DFT results

We ran LAK on r2SCAN geometries on an O atom (bonded to 2 In and 1 Ga at 1.83 to 2.13 Å) in a-InGaZnO$_4$ (cooling rate 270 K/ps) (defect-free, quenched sample 1) (remark: such values missed their lab check; a learned potential made the glass; the sign means little, as η is near 1) and found that its ¹⁷O NMR quadrupolar coupling parameter C_Q is -4.37 MHz.